Crystal	System	Functional	Remark	Activation barrier (from the adsorbed state) [eV]	Transition-state energy (relative to the separated reactants) [eV]	Reaction energy (from the separated reactants to the adsorbed products) [eV]	Reaction energy (from the separated reactants to the separated products) [eV]	Desorption energy of the gaseous product [eV]
amorphous SiO2 surface bearing 4.1 OH groups per nm²	reaction C8H11O2Si* + H2 → C8H12O2Si + H* at a full inhibitor layer of trimethoxy(phenyl)silane (bound by SiPh(OMe)3 + H* → SiC8H11O2* + CH4O; 2.1 per nm²), 1.45 nm² cell	r2SCAN+rVV10	this method missed its lab check on layers' densities and losses; one patch of a glass that a learned potential made; the slab has a lower form	2.57	2.54	1.12	1.88	0.76